Within GGA-PBEsol, a sheet of NbSnPtSe4S2 is found to have an alloy formation energy referenced to the corresponding NbSnPtS₆ and NbSnPtSe₆ sheets of 3.161 meV atom⁻¹.